| Crystal | Symmetry | Theory | Remark | Formation energy from the elements [eV/atom] |
|---|---|---|---|---|
| post-perovskite CaPtO3 | - | SevenNet-0 (machine-learned potential) | - | -1.61 |
| ordered CuIn0.5Al0.5O2 | P2/m | LDA | doubtful: it includes the strain energy of another functional's geometry | -1.77 |